At the PBEsol level, Rh$_3$Li$_2$NaS$_6$ [R$\bar{3}$] shows a hole effective mass m$_h$* harmonically averaged over directions of 1.247 m₀, a Voigt–Reuss–Hill shear modulus of 37.53 GPa, a modulus of elasticity (Hill average) of 96.34 GPa, a maximum zone-centre vibrational frequency of the computational cell of 360.1 cm⁻¹, a mixing enthalpy with respect to P$\bar{3}$m1 LiRhS$_2$ and P$\bar{3}$m1 NaRhS$_2$ of 16.58 meV atom⁻¹ and a Poisson's ratio ν$_H$ in the Hill approximation of 0.283. At the vdW-DF3-opt1 level, LiNbO3-type TiMgO$_3$ [R3c] shows a hole effective mass m$_h$* harmonically averaged over directions of 1.904 m₀.